Within GGA-PBEsol, CO₂ (P3₁21, No. 152) (at p = 4 GPa) is found to have a calculated band gap Eg of 6.1 eV.